Simulation summary

r2SCAN meta-GGA predicts that the Zr-Nb compound ZrNb2 (space group I4/mmm) has a shear modulus of 25 GPa and a Young's modulus of 70 GPa. r2SCAN meta-GGA gives Mg2Sn3O8 (magnesium tin oxide) (space group P63mc) a shear modulus of 63 GPa and a Young's modulus of 163 GPa. r²SCAN+rVV10 gives the Li-Sn-Bi compound Li5Sn2Bi (space group P-3m1) a shear modulus of 13 GPa and a Young's modulus of 35 GPa. r²SCAN+rVV10 gives Ag2CdSnSe2S2 (space group C2) a shear modulus of 12 GPa and a Young's modulus of 35 GPa. r2SCAN meta-GGA predicts that the Sc-Mn-Co compound Sc2Mn3Co (space group Cmcm) has a shear modulus of 59 GPa and a Young's modulus of 143 GPa. r²SCAN+rVV10 gives ThNi3B (thorium nickel boride) (space group Imma) a shear modulus of 63 GPa and a Young's modulus of 167 GPa. r2SCAN meta-GGA predicts that CrRhAs (chromium rhodium arsenide) (space group P-62m) has a shear modulus of 67 GPa and a Young's modulus of 177 GPa. r2SCAN meta-GGA predicts that PtCd8Zn7Si16P32 (space group I-4) has a shear modulus of 48 GPa and a Young's modulus of 123 GPa. r2SCAN meta-GGA predicts that Ba5Rh14B10 (space group Fmmm) has a shear modulus of 88 GPa and a Young's modulus of 225 GPa. r²SCAN+rVV10 predicts that Bi24RuAs7S48 (space group P1) has a shear modulus of 14 GPa and a Young's modulus of 35 GPa. r2SCAN meta-GGA predicts that Y4TaN5 (yttrium tantalum nitride) (space group I4) has a shear modulus of 130 GPa and a Young's modulus of 309 GPa. r2SCAN meta-GGA predicts that the Nd-Cu-In compound NdCu6In6 (space group Immm) has a shear modulus of 55 GPa and a Young's modulus of 139 GPa. r2SCAN meta-GGA predicts that Pd8Ga2P (palladium gallium phosphide) (space group C2/m) has a shear modulus of 42 GPa and a Young's modulus of 115 GPa. r2SCAN meta-GGA gives Li3NiSb4O12 (space group P1) a shear modulus of 96 GPa and a Young's modulus of 237 GPa. r²SCAN+rVV10 predicts that Nb4AlC2 (space group Cmcm) has a shear modulus of 116 GPa and a Young's modulus of 296 GPa. r²SCAN+rVV10 gives Sc4SiS2 (space group Cmcm) a shear modulus of 53 GPa and a Young's modulus of 134 GPa. r2SCAN meta-GGA predicts that the Nb-Zn compound Nb7Zn6 (space group R-3m) has a shear modulus of 88 GPa and a Young's modulus of 224 GPa. r²SCAN+rVV10 gives imiterite (Ag2HgS2) (space group P21/c) a shear modulus of 14 GPa and a Young's modulus of 41 GPa. r²SCAN+U predicts that 2H-CuFeO2 (space group P63/mmc) has a shear modulus of 50 GPa and a Young's modulus of 136 GPa. r²SCAN+rVV10 gives Pr3SeS2 (space group P-3m1) a shear modulus of 38 GPa and a Young's modulus of 99 GPa. r2SCAN meta-GGA gives Ra5Nb4O15 (radium niobium oxide) (space group P-3m1) a shear modulus of 56 GPa and a Young's modulus of 145 GPa. r2SCAN meta-GGA predicts that Mn2GeO4 (space group Pnma) has a shear modulus of 44 GPa and a Young's modulus of 118 GPa. r2SCAN meta-GGA gives the Ba-Sn compound Ba3Sn2 (space group R-3) a shear modulus of 11 GPa and a Young's modulus of 27 GPa. DFT (PBEsol) gives the Ta-Pd compound Ta3Pd2 (space group I4/mmm) a shear modulus of 67 GPa and a Young's modulus of 183 GPa.